Simulation summary

r2SCAN meta-GGA run on V3Zn3C (Fd-3m) finished: average atomic basin volume of vanadium from Bader analysis = 10.5 Å³, average atomic basin volume of zinc from Bader analysis = 14.0 Å³, average atomic basin volume of carbon from Bader analysis = 11.5 Å³
r2SCAN+rVV10 run on PuAuBi2 (P4/nmm) finished: average atomic basin volume of plutonium from Bader analysis = 22.2 Å³, average atomic basin volume of gold from Bader analysis = 22.8 Å³, average atomic basin volume of bismuth from Bader analysis = 29.5 Å³
r2SCAN meta-GGA run on ZrRh₂Ag (P4/mmm, #123) finished: average atomic basin volume of zirconium from Bader analysis = 12.5 Å³, average atomic basin volume of rhodium from Bader analysis = 17.7 Å³, average atomic basin volume of silver from Bader analysis = 16.0 Å³
r2SCAN meta-GGA run on Zr₂Ge (I4/mmm, #139) finished: average atomic basin volume of zirconium from Bader analysis = 17.1 Å³, average atomic basin volume of germanium from Bader analysis = 25.8 Å³
r2SCAN meta-GGA run on Ca₂IrAl₃ (R-3m, #166) finished: average atomic basin volume of calcium from Bader analysis = 13.4 Å³, average atomic basin volume of iridium from Bader analysis = 35.3 Å³, average atomic basin volume of aluminum from Bader analysis = 18.0 Å³
r2SCAN meta-GGA run on Ca2Mg3Pd4 (Cmce) finished: average atomic basin volume of calcium from Bader analysis = 14.3 Å³, average atomic basin volume of magnesium from Bader analysis = 7.0 Å³, average atomic basin volume of palladium from Bader analysis = 32.0 Å³
r2SCAN meta-GGA run on HfNiPd (Amm2) finished: average atomic basin volume of hafnium from Bader analysis = 13.0 Å³, average atomic basin volume of nickel from Bader analysis = 14.5 Å³, average atomic basin volume of palladium from Bader analysis = 18.4 Å³
r2SCAN meta-GGA run on CrMnZn₂ (Pm, #6) finished: average atomic basin volume of chromium from Bader analysis = 13.3 Å³, average atomic basin volume of manganese from Bader analysis = 13.7 Å³, average atomic basin volume of zinc from Bader analysis = 14.7 Å³
r2SCAN meta-GGA run on KTlSO₄ (P2₁/m, #11) finished: average atomic basin volume of potassium from Bader analysis = 19.5 Å³, average atomic basin volume of thallium from Bader analysis = 31.4 Å³, average atomic basin volume of sulfur from Bader analysis = 3.6 Å³, average atomic basin volume of oxygen from Bader analysis = 17.4 Å³
r2SCAN+rVV10 run on CrHfTe₄ (P2/m, #10) finished: average atomic basin volume of chromium from Bader analysis = 12.2 Å³, average atomic basin volume of hafnium from Bader analysis = 14.7 Å³, average atomic basin volume of tellurium from Bader analysis = 36.0 Å³
r2SCAN meta-GGA run on Sc₂Se₃ (P-1, #2) finished: average atomic basin volume of scandium from Bader analysis = 10.7 Å³, average atomic basin volume of selenium from Bader analysis = 33.5 Å³
r2SCAN+rVV10 run on CsPbAcSe₃ (P2₁/m, #11) finished: average atomic basin volume of cesium from Bader analysis = 40.3 Å³, average atomic basin volume of lead from Bader analysis = 29.3 Å³, average atomic basin volume of actinium from Bader analysis = 26.2 Å³, average atomic basin volume of selenium from Bader analysis = 42.9 Å³